[DFT-r2SCAN] alpha-quartz SiO2 [P3221], P on Si's site next to a vacancy of Si, net spin 1 μB at charge 0 and 0 μB at charge -1, in a metastable form at charge 0 (remark: such energies were too low in their lab check): vertical transition energy for radiative electron capture, initial charge state 0 = 2.98 eV, vertical optical transition energy for electron ionization at q = -1 = 5.86 eV, E_em for hole capture at q = -1 (vertical, if radiative) = 0.74 eV, vertical valence-band-to-defect transition energy, initial charge 0 = 3.63 eV
[rev-vdW-DF2] Si(111), with one OH on each top Si atom, ordered monolayer of the aminosilane C12H29NSi (O-H* + R-SiMe2(NMe2) → O-SiMe2R* + HNMe2, R = octyl), 2.61 molecules per nm², 1 per cell (remark: this kind of calculation missed its lab check; such changes were mostly too negative): work function change upon coating (vacuum level shift, no band bending) = -0.20 eV
[DFT-r2SCAN] an extra K atom in amorphous WSi2, relaxed from the largest voids, mean over sites (remark: a learned potential made the glass): Bader charge of K at the saddle point of the lowest-barrier hop = 0.60 e, K Bader volume in the transition state for the lowest-barrier migration hop = 14.3 Å³, K magnetic moment at the saddle point of the easiest hop = 0 Bohr magnetons, nearest-neighbour distance of K at the saddle point of the lowest-barrier hop = 2.73 Å
[transition-state theory on PBEsol] a single Fe adatom on Ru(10-10) (remark: the same calculation in r2SCAN+rVV10 missed its lab check on barriers; the saddle is unconfirmed): surface-diffusion hop rate per path, lowest-barrier direction, 25 °C = 1.3e+08 s⁻¹, surface-diffusion hop rate per path, lowest-barrier direction, 100 °C = 1.2e+09 s⁻¹, surface-diffusion hop rate per path, lowest-barrier direction, 250 °C = 1.5e+10 s⁻¹, surface-diffusion hop rate per path, lowest-barrier direction, 400 °C = 6.4e+10 s⁻¹
[r2SCAN+rVV10] H-covered 4H-SiC(0001̄) with one adatom bound to each topmost C, etch step F2(g) → F (on a further H) + F (on the site's neighbour Si), with the surface's C-Si and C-H parted, which frees HF (the first reaction of F2 near the C-Si back bond of (*Si)3CH), 0.98 nm² cell (remark: on the hexagonally stacked one of this polytype's two terraces): calculated band gap of the thin slab before the reaction step, including surface states = 2.93 eV
[LAK on r2SCAN geometries] amorphous 2:3:1 indium-gallium-zinc oxide, Zn atom (bonded to 4 O; 2.13 Å from the defect) at an O vacancy holding one H (charge +1; as H on metal; the missing O was bonded to 1 In, 2 Ga and 1 Zn; nearest metals Ga at 2.0 Å, Zn at 2.1 Å, In at 2.3 Å, Ga at 2.4 Å and Ga at 3.4 Å) (remark: such values missed their lab check; a learned potential made the glass; includes a lasting rearrangement of the glass): C_Q(⁶⁷Zn) = 21.8 MHz
[B2GP-PLYP-D3(BJ)//ωB97X-D3(BJ)] gas-phase dissociation W(O)Et4 → W(O)Et3 + C2H5 (remark: not checked against measurements): bond dissociation energy (BDE) at 0 K = 1.92 eV
[DFT-r2SCAN] non-crystalline In-Zn oxide of metal composition In:Zn = 1:3, Zn atom (bonded to 3 O; to 4 O without the defect; 1.89 Å from the defect) at an O vacancy holding one H (charge -1; as H on metal; the missing O was bonded to 1 In and 3 Zn; nearest metals In at 1.5 Å, Zn at 1.8 Å, Zn at 1.9 Å, Zn at 2.2 Å and In at 3.3 Å) (remark: such values missed their lab check; a learned potential made the glass; it may ionize in a larger cell; metals trap two of the electrons, and in HSE06 such forms are almost never as stable as charge +1): C_Q(⁶⁷Zn) = 17.0 MHz, electric-field-gradient (EFG) asymmetry η = 0.44
[RPBE//r2SCAN+rVV10] GaN(0001), with three Cl for every four top Ga atoms, ligand transfer Cl* + Hacac → acac* + HCl, which hands acac to a top Ga atom (originally bonded to 3 N and 2 Cl), 1.05 nm² cell (remark: not checked against measurements; includes a rearrangement after desorption; other bonds change too; the polar slab has an unscreened field): energy to desorb the gaseous product = -1.11 eV
[PBEsol ΔSCF on r2SCAN+rVV10 geometries] bare GaAs(110) surface, surface Ga atom (bonded to 3 As, and to O of the adsorbate; 0.3 Å below the adsorbate-free surface's top heavy atom) beside the adsorbed product of the step MeOH → OMe* + H* (MeOH dissociates at a bond to H), coverage 0.74 per nm² (remark: its lab check passed, but had no case like this; the product may have lower forms): binding energy offset of the gallium 2p3/2 photoemission peak from the substrate's own peak = -0.19 eV
[DFT-r2SCAN] non-crystalline Ga-Zn oxide of metal composition Ga:Zn = 1:1, Zn atom (bonded to 4 O; to 5 O without the defect; 1.83 Å from the defect) at an O vacancy (charge 0; the missing O was bonded to 1 Ga and 3 Zn; nearest metals Zn at 1.4 Å, Zn at 1.8 Å, Zn at 2.1 Å, Ga at 2.2 Å and Ga at 3.5 Å) (remark: such values missed their lab check; a learned potential made the glass; the sign means little, as η is near 1): C_Q(⁶⁷Zn) = -9.6 MHz, electric-field-gradient (EFG) asymmetry η = 0.92
[TASK on r2SCAN geometries] InP (F-43m) with Pb on 3.12% of the In sites (6.1×10²⁰ cm⁻³), periodic array of neutral dopants, at the undoped r2SCAN+rVV10 lattice, no spin-orbit coupling (remark: not checked against measurements): calculated average energy of the spin-majority Pb s gap state, referenced to the valence-band maximum = 1.16 eV, calculated onset of the majority-spin Pb s-derived gap state above the VBM = 0.95 eV, calculated maximum energy of the majority-spin Pb s-derived gap states above the VBM = 1.22 eV, fractional occupation of the majority-spin Pb s level within the gap = 98 %, majority-spin Pb s gap-level weight on Pb = 28 %
[r2SCAN+rVV10] short-circuited Ir/PbZr₀.₅Ti₀.₅O₃/Ir heterostructure (tetragonal P4mm film, all layers (001)-oriented), 17 cation planes thick, ending in PbO, ordered alloy, fcc Ir strained to fit the film, abrupt single-domain model (remark: not checked against measurements): normal component of the zero-field polarisation for the structure at the film's mid-thickness = 85.9 μC/cm2, D (mid-film) = 86.1 μC/cm2, out-of-plane strain ε_zz in the middle of the film (vs. bulk at the same in-plane lattice constants) = 0.3 %, mean bulk cation–anion polar displacement along the out-of-plane direction = 0.42 Å
[r2SCAN + T-matrix and Boltzmann transport] alpha-Al₂O₃, Cr_{Al} defect, charge -1, 4 unpaired electrons, no free-carrier scattering, 1e20 defects/cm³, averaged over directions (remark: this method missed its lab check on dopants that give free carriers; the defect's scattering is probably a little low; leaves out scattering by the defect's spin or reorientation): κ_L at 200 K = 45.2 W/(m·K), κ_L at 400 K = 21.7 W/(m·K), κ_L at 600 K = 14.9 W/(m·K)
[PBEsol on HSE06 geometries] monoclinic HfO2(001) on amorphous SiO2, regular Si atom (as a self-trapping site) (charge +2; 0.6 Å into the amorphous SiO2 from the interface; nearest its centre are Si at 0.0 Å, O at 1.6 Å and O at 1.6 Å) in a stack (remark: atoms' shifts narrowly missed their lab check; one small model of the interface): initial-state O 1s XPS shift produced by the defect at a single atomic site 3.3 Å from its center = 0.78 eV, initial-state O 1s XPS shift produced by the defect at a single atomic site 3.6 Å from its center = 0.71 eV, initial-state O 1s XPS shift produced by the defect at a single atomic site 3.8 Å from its center = 0.56 eV, initial-state Hf 4f XPS shift produced by the defect at a single atomic site 3.9 Å from its center = 0.50 eV, initial-state Si 2p XPS shift produced by the defect at a single atomic site 3.9 Å from its center = 0.64 eV
[r2SCAN+rVV10] zinc-blende ZnS(110) slab bearing two intact H₂S, one SH and one H for every three surface Zn atoms, band of the scissor of SH2 bonded to Zn (2 modes per cell) at the reacting site after the step S-H* + HfCl4 → S-HfCl3* + HCl, 1.2 nm² cell (remark: the product may have lower forms): harmonic vibrational frequency of the band's lowest mode = 1152 cm⁻¹, position of the band's highest-lying mode in the harmonic approximation = 1177 cm⁻¹
[rev-vdW-DF2] surface reaction SiH₂Cl₂* → SiHCl₂* + H* over IrSi(011), Si-terminated, axes b < a < c, with a preadsorbed Si density of 7.6 per nm², 1.57 nm² cell: Si–H distance in the transition state, breaking bond = 1.62 Å, absolute value of the transition-state imaginary frequency, frozen slab = 23 cm⁻¹, net QTAIM charge on the adsorbate in the transition state = -0.29 e, E_ZPE(TS) − E_ZPE(IS) = -0.06 eV
[r2SCAN ΔSCF on r2SCAN+rVV10 geometries] bare β-Ga2O3(010), Cl atom (in Cl2Si; bonded to Si; one of 2 alike) of reacted SiCl4 (split into Cl2Si (on O) and 2 × Cl (on Ga)), coverage 0.73 per nm² (remark: not checked against measurements; the surface is metastable, as it has a lower form; other products may be lower): ΔBE(Cl 2p3/2) vs. Cl bonded to Si in SiCl₄(g) = -1.11 eV, Cl 2p3/2 binding-energy shift excluding final-state relaxation, relative to Cl bound to Si in gaseous SiCl₄ = -0.06 eV, final-state component ΔE_final of the Cl 2p3/2 shift from Cl bonded to Si in SiCl₄ gas = -1.05 eV
[HSE06 on r2SCAN geometries] non-crystalline Ga-Zn oxide of metal composition Ga:Zn = 2:1, O atom (bonded to 2 Ga and 1 Zn; 3.95 Å from the defect) at an O vacancy (charge +2; the missing O was bonded to 2 Ga and 1 Zn; nearest metals Zn at 1.9 Å, Ga at 2.5 Å, Ga at 2.8 Å, Ga at 2.8 Å and Ga at 3.2 Å) (remark: such values missed their lab check; a learned potential made the glass): NQCC C_Q for ¹⁷O = 4.98 MHz
[rev-vdW-DF2] β-Si₃N₄(0001) with surface densities of 6.0 nm⁻² for NH₂ and 6.0 nm⁻² for NH, band of the wag of NH2 bonded to Hf and Si (mixed with the twist of NH2 bonded to Hf and Si; the highest in wavenumber of 3 such; one mode per cell) at the reacting site after the step N-H* + HfCl4 → N-HfCl3* + HCl, 1.5 nm² cell (remark: not checked against measurements; the product may have lower forms): infrared intensity I_⊥ (per cell, field perpendicular to the surface plane) = 31 km/mol
[DFT-HSE06] Sb_Si at a Si dangling bond with two Si and one O back-bonds near the Si(001)/HfO₂ interface, 0.6 Å into the Si from interface 2, the lower (001) face of Si against HfO2 (remark: one site in one model; not checked against measurements): passivation reaction energy (negative if exothermic) exchanging atoms with rhombohedral Sb and Si (Fermi level at mid-gap of Si) = 0.12 eV
[r2SCAN on HSE06 geometries] ferroelectric orthorhombic HfO₂, Ta_{Hf}–Zr_{Hf} complex, charge -1, spin 1, about C1 symmetry, nucleus: Hf with 7 O at 2.05 to 2.23 Å, 3.42 Å from the atom with the most spin (remark: the electron may be partly the host's own): atomic spin population (Voronoi partitioning) = 0.014 electrons
[DFT-HSE06] N vacancy with added F near the interface of Si₃N₄ on the polar faces of Al₀.₂₅Ga₀.₇₅N, 3.9 Å into the Al0.25Ga0.75N from interface 1, the metal face, (0001), of Al0.25Ga0.75N against Si3N4 (remark: one site in one model; not checked against measurements): binding energy of F relative to an interstitial F 6.0 Å into the Al₀.₂₅Ga₀.₇₅N, E_F at the VBM of Al₀.₂₅Ga₀.₇₅N (positive = bound) = 6.25 eV, ΔE_b (positive if bound) with respect to F_i 6.0 Å deep in the Al₀.₂₅Ga₀.₇₅N, E_F at midgap(Al₀.₂₅Ga₀.₇₅N) = 3.80 eV, F trapping energy relative to the F interstitial 6.0 Å into Al₀.₂₅Ga₀.₇₅N (positive = bound), E_F = E_C of Al₀.₂₅Ga₀.₇₅N = 1.05 eV
[rev-vdW-DF2] TS for inward diffusion of O at Si-terminated NbSi₂(101̄2), 1.0 O atoms/nm², between its most stable site on the surface and that up to 2.15 Å deep (remark: the saddle leads to a state with a displaced host atom): O vibrational frequency (lower of two transverse modes, frozen lattice) = 338 cm⁻¹, O vib. freq. (fixed host, higher of 2 modes ⊥ to path) = 672 cm⁻¹
[RPBE] Zn segregated at the Σ5 (310)[001] symmetric tilt grain boundary in fcc Ir, one solute atom per 0.94 nm² (remark: the same calculation in r2SCAN missed its lab check): minimum segregation energy over all sites, relative to a substitutional site in bulk Ir (negative if bound) = -0.38 eV
[r2SCAN+rVV10//rev-vdW-DF2] reaction Ti(N(CH3)2)2Cl2* + Si* → Ti(N(CH3)2)2Cl* + SiCl* on Si-terminated C54-TiSi2(111) precovered with 8.8 Si per nm², 1.82 nm² cell (remark: the same calculation in rev-vdW-DF2 missed its lab check on clean surfaces' barriers; the search may have missed a lower arrangement of the layer; the barrier may be too low, as DFT didn't follow the whole path): E_TS − E_IS, with the reactants adsorbed separately as the initial state = 0.15 eV
[HSE06-D3(BJ)//r2SCAN+rVV10] (2×1)-reconstructed Si₀.₅Ge₀.₅(100) surface with each dimer atom terminated by one hydrogen atom, etch step (*Ge)2(*SiH)Ge• + SF6(g) → (*Ge)2(*SiH)GeF + SF5(g) (the dangling bond taking F from SF6), 1.22 nm² cell (remark: this method missed its lab check on barriers; one random arrangement of the alloy; semilocal DFT tends to lower or remove radicals' barriers): intrinsic activation barrier (referenced to the adsorbed reactants) = 0.67 eV, ΔE‡ measured from the separated reactants = 0.42 eV, reverse activation energy relative to the adsorbed products = 1.16 eV, ΔE_overall (maximum of later-state minus earlier-state energy, incl. desorption) = 0.67 eV
[rev-vdW-DF2//r2SCAN+rVV10] otherwise clean AlAs(110), reaction Cl* + H* → HCl(g) (recombinative desorption) at two top atoms that face each other across a trough (Al-Cl and As-H), 1.36 nm² cell (remark: not checked against measurements): reaction energy to the separated products = 1.41 eV
[LAK on r2SCAN geometries] amorphous 1:1:4 indium-gallium-zinc oxide, O atom (bonded to 1 In, 1 Ga and 1 Zn; 2.99 Å from the defect) at an O vacancy holding one H (charge +1; as H on metal; the missing O was bonded to 1 In and 2 Zn; nearest metals Zn at 1.7 Å, Zn at 1.7 Å, Zn at 2.8 Å, In at 3.0 Å and In at 3.3 Å) (remark: such values missed their lab check; a learned potential made the glass; includes a lasting rearrangement of the glass): NQCC C_Q for ¹⁷O = 3.61 MHz
[DFT-r2SCAN] non-crystalline In-Ga oxide of metal composition In:Ga = 1:5, Ga atom (bonded to 4 O; 3.55 Å from the defect) at an O vacancy holding two H (charge +2; as one H on metal and a hydroxyl; the missing O was bonded to 1 In and 2 Ga; nearest metals Ga at 1.8 Å, Ga at 1.9 Å, In at 2.3 Å, Ga at 3.1 Å and Ga at 3.3 Å) (remark: not checked against measurements; a learned potential made the glass; without the cell's charged background, about 0.2 eV higher per unit of positive charge; with the core hole its sign may differ): initial-state Ga 1s core-level binding energy shift relative to the Ga average in the defect-free film = 0.43 eV, defect-induced initial-state shift in the Ga 1s binding energy of the same atom = 0.23 eV
[LAK on r2SCAN geometries] Ge-substituted BAs (F-43m, As-site dopant fraction 6.25%, dopant concentration 2.3×10²¹ cm⁻³), periodic array of neutral dopants, at the undoped r2SCAN lattice, no spin-orbit coupling (remark: not checked against measurements): E_V − E_F (undoped host with the same number of holes in jellium) = 0.587 eV
[LAK on r2SCAN geometries] amorphous In-Ga-Zn oxide (In:Ga:Zn = 2:1:3), In atom (bonded to 6 O; 3.75 Å from the defect) at an O vacancy holding one H (charge -1; as H on metal; the missing O was bonded to 2 In and 2 Zn; nearest metals In at 2.2 Å, In at 2.3 Å, Zn at 2.4 Å, Ga at 2.9 Å and Zn at 3.0 Å) (remark: such values missed their lab check, which had only other elements; a learned potential made the glass; it may ionize in a larger cell; metals trap two of the electrons, and in HSE06 such forms are almost never as stable as charge +1; the sign means little, as η is near 1): indium-115 quadrupolar coupling C_Q = -211 MHz